Computed values

* a free-standing (110) film of 6 cation layers cut from tetragonal (P42/nmc) HfO2, indexed on a 3.6 × 3.6 × 5.2 Å cell, with 1 × (O replaced by 2 F) on each face per 26 Å² cell: LDA on r²SCAN+rVV10 geometries (remark: not checked against measurements; it may have no barrier to the lower form; only metastable) surface energy (mean of both faces, relative to the crystal and free HF and H2O at 0 K) 0.47 J/m2, relative energy (references: monoclinic P21/c bulk, free HF and free H2O, 0 K) 241.3 meV per cation, size of the vacuum-level shift from one face to the other 0.11 eV
* a free-standing (001) film of 8 cation layers cut from tetragonal (P42/nmc) ZrO2, indexed on a 3.6 × 3.6 × 5.2 Å cell, with 2 H2O taken up on each face per 26 Å² cell: one-shot HSE06 on r²SCAN+rVV10 orbitals and geometries (remark: the same calculation in r2SCAN+rVV10 missed its lab check; it may have no barrier to the lower form; only metastable) surface energy (mean of both faces, relative to the crystal and free H2O at 0 K) 0.29 J/m2, ΔE_ads per H2O vs. the bare slab (exothermic if negative) -0.794 eV
* a free-standing (010) film of 8 cation layers cut from antipolar orthorhombic (Pbca) Hf0.5Zr0.5O2, indexed on a 10.0 × 5.2 × 5.1 Å cell, Hf and Zr in alternate planes, bare: one-shot HSE06 on r²SCAN+rVV10 orbitals and geometries (remark: not checked against measurements) surface energy (mean of both faces) 1.66 J/m2, relative energy with the bulk monoclinic (P21/c) phase set to zero 382.9 meV per cation, energy of the parent bulk crystal relative to the bulk monoclinic (P21/c) phase 54.8 meV per cation